Task: estimate the DFT-HSE06 result for ordered AlAs₀.₅Sb₀.₅(010) surface (#26) (14.4 Å thin film).
Answer: CBM depth below vacuum 3.91 eV

Task: estimate the HISS+SOC result for Zn₃Mg₂S₄Se(010) surface (#8) (7.8 Å thin film).
Answer: CBM depth below vacuum 2.96 eV

Q: What does DFT (LDA) give for In₃BiS₆(010) surface (#11) (7.7 Å thin film)?
A: The CBM depth below vacuum is 5.02 eV.

Task: estimate the DFT-PBEsol result for InZnPS(112̄0) surface (#160) (12.0 Å thin film).
Answer: CBM depth below vacuum 4.02 eV

Q: What does DFT-HSE06 give for a two-dimensional (2D) nanosheet of Bi₂Te₃ (dibismuth tritelluride)?
A: The CBM depth below vacuum is 4.02 eV.

Task: estimate the HSE06+D3(BJ) result for a two-dimensional (2D) nanosheet of FeOCl-type zirconium chloronitride (3-layer).
Answer: CBM depth below vacuum 4.28 eV

Task: estimate the HSE03 result for GaIn₄NAs₄(100) surface (#82) (9.1 Å thin film).
Answer: CBM depth below vacuum 3.89 eV

Task: estimate the DFT-r2SCAN result for ZnHgMgS₃(010) surface (#44) (6.0 Å thin film).
Answer: CBM depth below vacuum 3.85 eV

Task: estimate the r2SCAN+D3(BJ)-ATM result for the (100) surface of Mg2TaN3 (Cmc21) (15.2 Å film).
Answer: CBM depth below vacuum 1.62 eV

Task: estimate the DFT-r2SCAN result for a (110)-oriented surface of K₂PdF₄ (potassium tetrafluoropalladate(II)) (#12) (10.0 Å thin film).
Answer: CBM depth below vacuum 2.48 eV

Task: estimate the vdW-DF-cx result for Zn₂NBr(100) surface (#33) (6.2 Å thin film).
Answer: CBM depth below vacuum 3.37 eV

Q: What does HSEsol give for a (10-10) film of Li3YAs2 (about 11 Å thick (on the ordered crystal's own axes), with Ag for the outermost Li)?
A: The CBM depth below vacuum is 4.60 eV.